Computed values

Compound & System & Functional & Remark & Initial-state ΔBE(Ga 1s) vs. the Ga mean in the defect-free film [eV] & Defect-induced initial-state shift in the Ga 1s binding energy of the same atom [eV] \\
\hline
amorphous InGaZnO4 of low density (4.75 g/cm³) & Ga atom (bonded to 4 O; 3.53 Å from the defect) at an O vacancy (charge 0; the missing O was bonded to 2 In, 1 Ga and 1 Zn; nearest metals Ga at 2.0 Å, Zn at 2.5 Å, In at 2.6 Å, In at 2.9 Å and Zn at 3.3 Å) & r²SCAN & not checked against measurements; a learned potential made the glass; with the core hole its sign may differ & 0.44 & 0.20 \\